Computed values

amorphous InGaZnO4 of low density (4.75 g/cm³), Zn atom (bonded to 3 O; 3.01 Å from the defect) at interstitial H (charge +1; as a hydroxyl; nearest metals In at 2.8 Å, In at 2.8 Å, Ga at 2.8 Å, In at 2.9 Å and Ga at 2.9 Å)
functional: HSE06 on r2SCAN geometries
remark: such values missed their lab check; a learned potential made the glass
quadrupole coupling C_Q of ⁶⁷Zn: 51.1 MHz